{"formula": "amorphous oxide with a metal composition of In:Ga:Zn = 5:1:3", "case": "O atom (bonded to 2 In and 2 Zn; to 2 In and 1 Zn without the defect; 2.61 Å from the defect) at interstitial H (charge -1; as H on metal; nearest metals Zn at 1.7 Å, Zn at 1.9 Å, In at 2.3 Å, Ga at 2.4 Å and Zn at 3.1 Å)", "xc": "HSE06 on r²SCAN geometries", "remark": "such values missed their lab check; a learned potential made the glass; usually not the lowest form at this charge", "quadrupole coupling C_Q of ¹⁷O [MHz]": 4.10}
{"formula": "indium zinc oxide (amorphous, 1 In per 2 Zn)", "case": "O atom (bonded to 2 In and 2 Zn; 2.99 Å from the defect) at an O vacancy with one H 2.5 Å away (charge -1; as H on metal; the missing O was bonded to 1 In and 3 Zn; the metals nearest to the vacant site are In at 1.6 Å, Zn at 1.8 Å, Zn at 1.8 Å, Zn at 2.1 Å and In at 3.4 Å)", "xc": "HSE06 on r²SCAN geometries", "remark": "such values missed their lab check; a learned potential made the glass; it may ionize in a larger cell; metals trap two of the electrons, and in HSE06 such forms are almost never as stable as charge +1", "quadrupole coupling C_Q of ¹⁷O [MHz]": -3.08}
{"formula": "amorphous In-Ga oxide (In:Ga = 3:1)", "case": "O atom (neighbours Ga at 1.87 Å (which has 5 O), Ga at 1.92 Å (4 O), In at 2.33 Å (6 O), In at 2.45 Å (6 O); 1.84 Å from the defect) at an O vacancy (charge +2; the missing O was bonded to 3 In and 1 Ga; nearest metals In at 2.1 Å, Ga at 2.4 Å, In at 2.5 Å, In at 2.7 Å and Ga at 3.3 Å)", "xc": "LAK on r²SCAN geometries", "remark": "such values missed their lab check; a learned potential made the glass", "quadrupole coupling C_Q of ¹⁷O [MHz]": 4.93, "field-gradient asymmetry η": 0.32}
{"formula": "amorphous In-Zn oxide (In:Zn = 2:1)", "case": "O atom (of a hydroxyl; neighbours In at 2.19 Å (which has 6 O), In at 2.23 Å (5 O), In at 2.23 Å (5 O); H at 0.986 Å; 0.99 Å from the defect) at interstitial H (charge +1; as a hydroxyl; nearest metals Zn at 2.3 Å, In at 2.6 Å, In at 2.7 Å, In at 2.7 Å and In at 2.8 Å)", "xc": "r2SCAN", "remark": "such values missed their lab check; a learned potential made the glass; the structure isn't a minimum in HSE06", "quadrupole coupling C_Q of ¹⁷O [MHz]": -5.19, "field-gradient asymmetry η": 0.60}